DFT results

Q: What does PBEsol give for a neutral Pd-on-Cu antisite (site 3 of 3) in PdCu6 in R-3m (28-atom cell, Cu-rich)?
A: The formation energy is -0.28 eV.